First-principles data

r2SCAN+rVV10 run on Ba2TiO4(10-1) on ZnTe(110) finished: W_sep = 0.77 J/m2, minimum distance across the interface d_min = 1.91 Å, interface dipole = -1.85 eV
r2SCAN with hybrid band edges run on amorphous Nb0.5Sc0.5O1.22N0.52 on GaN (remark: a learned potential made the glass; this method failed a lab check: barrier for electrons) finished: conduction-band offset ΔEc (barrier for electrons) = 0.593 eV